First-principles data

simple cubic Bi (Pm-3m) / AM05 / DOS within ~0.2 eV of E_F 0.566 states/eV per atom / average v_F 16.35 10⁵ m/s
IrCo2Ni (P4/mmm), at 16 GPa / DFT-r2SCAN / magnetization M 1.32 Bohr magnetons per atom